Calculated properties

Q: What does HSE06 give for a (100)-oriented film of Mg₃Pt₇ (approx. thickness: 14 Å, orientation: {110} (parent cubic basis), substitution: Zn for outermost Mg)?
A: The electron work function is 4.95 eV.

Task: estimate the TM result for a (112̄0) slab of VPdS₂ [P6̄m2, no. 187] (d_slab = 9.2 Å).
Answer: electron work function 4.63 eV

Task: estimate the r²SCAN result for a (010) slab of Sc₃Cu [Pnma, no. 62] (d_slab = 13.0 Å).
Answer: electron work function 3.20 eV

Task: estimate the r²SCAN result for the (110) surface of Zr2MnRh [P4/mmm] (6.8 Å film) (remark: doubtful).
Answer: electron work function 3.89 eV

Q: What does r²SCAN give for Pd-site Ni in a sheet of FePd₂O₆ (site fraction 1/8) (remark: doubtful: the cells may be in different spin or electronic states, so their differences needn't come from the stated change)?
A: The electron work function is 7.17 eV.

Task: estimate the r²SCAN result for a (110) slab of Fe₆CoPt₂Ni [P4mm, no. 99] (d_slab = 5.8 Å).
Answer: electron work function 4.80 eV

Q: What does HSEsol+SOC give for the (110) surface of BaCu4P2 [C2/m] (7.6 Å film)?
A: The electron work function is 4.64 eV.

Q: What does PBEsol give for a (101̄0) slab of Cu₃Sn₂Bi [P6₃/mmc, no. 194] (d_slab = 10.9 Å)?
A: The electron work function is 4.32 eV.

Task: estimate the r²SCAN result for a (100) film of Th2NSbO (about 10 Å thick, with Zr for the outermost Th).
Answer: electron work function 3.48 eV

Q: What does rev-vdW-DF2 give for a (100) slab of Sc₂Co₂Zn [Immm, no. 71] (d_slab = 5.9 Å)?
A: The electron work function is 4.17 eV.

Task: estimate the PBEsol result for a (100) slab of HfGeTe [P4/nmm, no. 129] (d_slab = 9.6 Å).
Answer: electron work function 4.40 eV

Task: estimate the r2SCAN+rVV10 result for the (001) surface of CrNi2 [I4/mmm] (10.7 Å film).
Answer: electron work function 4.51 eV